{"formula": "Sb6As8Te21", "sg": "P31c", "xc": "r2SCAN+rVV10", "volume [Å³ per atom]": 31.7}
{"formula": "h-GaTe", "xc": "HSE06+D3", "net moment [μB per atom]": 0.00}